DFT results

PBEsol on HSE06 geometries predicts that Ca replacing Si in 4H-silicon carbide (4H polytype, charge 0, spin 1, on the quasi-cubic site of Si, about Cs symmetry, nucleus: C with 4 Si at 1.87 to 1.90 Å, 2.76 Å from the atom with the most spin, mean of 2 alike) has an A_iso(¹³C) of 6.11 MHz, a ¹³C anisotropic hyperfine parameter b (A∥ = a + 2b) of 3.52 MHz and a spin density integrated over the atom's Voronoi cell of 0.063 electrons.